{"compound": "Si substituting for Ni at the Σ3 (112)[1-10] symmetric tilt grain boundary in CsCl-type NiAl", "system": "solute coverage 2.49 atoms/nm²", "method": "r2SCAN", "remark": "the solute changed the boundary's structure", "smallest distance between an silicon atom and any nickel atom [Å]": 2.23, "smallest distance between an silicon atom and any aluminum atom [Å]": 2.46, "Q_Bader of solute Si [e]": -1.34, "solute-induced expansion normal to the boundary (relative to the clean boundary) [Å]": 0.09}